Calculated properties

Compound  System  Functional  Minimum Mg-Ru distance [Å]  Bader charge on the magnesium solute [e]  Expansion normal to the boundary relative to the clean boundary [Å]
Mg solute at the (10-12)[1-210] STGB in hcp Ru  substituting for Ru, 2.92 solute atoms per nm²  r2SCAN meta-GGA  2.62  1.61  0.09